Calculated properties

| Crystal | Symmetry | System | Functional | Remark | Result |
|---|---|---|---|---|---|
| intermetallic CdAu2Sn | F-43m, cubic | in the unit cell of CdZn2Sn | DFT-PBE | doubtful | electronic density of states near the Fermi level (within about 0.2 eV) 0.359 states/eV per atom |
| NbMoSe4 | - | sheet, -1.6% biaxial strain in its plane | DFT-PBE | - | electronic density of states near the Fermi level (within about 0.2 eV) 0.718 states/eV per atom; E(ε) − E(0) 6.560 meV atom⁻¹; mean in-plane stress (σxx + σyy)/2 (negative in compression) -1.796 N/m |